Simulation summary

## La₂MoN₃ (space group No. 71), partner: MgO(001), face: (0 1 0)
a learned potential, on a structure that it relaxed and DFT didn't results
work of adhesion W_ad with MgO(001) from a machine-learning potential (structure relaxed with that potential, not DFT): 0.89 J/m^2
wetting ratio with the (001) surface of MgO predicted by a machine-learning force field on a geometry optimised by that force field and not by DFT: 0.25
interfacial energy with MgO(001) from a machine-learning potential (structure relaxed with the potential, not DFT): 2.04 J/m^2

## P63/mmc MnAs(10-10) on Pm-3m SrTiO3(100), fit 2
r2SCAN+rVV10 results
shortest film–substrate distance: 1.98 Å
dipole potential step across the interface: 0.523 eV

## CdHg₃O₁₆PbSn₃Zn₄ (space group No. 1)
HSE06 results
computed E_g (direct): 1.51 eV
computed band gap in the presence of spin-orbit coupling: 1.51 eV

## a-SiO₂/a-HfO₂ (Mg oxide layer)
r2SCAN results
remark: a learned potential made the glass
thickness added by the inserted layer: 1.50 Å
excess energy per cation over the crystalline oxide: 0.069 eV

## Ga(111) deposited on cubic C(110), lattice match 3
r2SCAN+rVV10 results
shortest film–substrate distance: 2.03 Å

## NaF(100) deposited on LaOF(001)
r2SCAN+rVV10 results
work per unit area to separate the interface into two free surfaces: 0.448 J/m^2
shortest film–substrate distance: 2.15 Å
dipole potential step across the interface: -2.41 eV

## Li₃Sb(111) deposited on Ca₂Ge(001)
r2SCAN+rVV10 results
work per unit area to separate the interface into two free surfaces: 1.13 J/m^2
shortest film–substrate distance: 2.59 Å
dipole potential step across the interface: 0.0747 eV

## P63/mmc Nb2GaC(0001) on P63mc AlN(11-20), fit 3
r2SCAN+rVV10 results
shortest film–substrate distance: 2.24 Å
dipole potential step across the interface: 1.36 eV